We ran SevenNet-l3i5 (machine-learned potential) on tetragonal NiTiHfSi2 (space group I-4m2, no. 119) and found that its elastic stiffness c44 is 47.52 GPa and its polycrystalline Poisson's ratio ν (Hill average) is 0.398.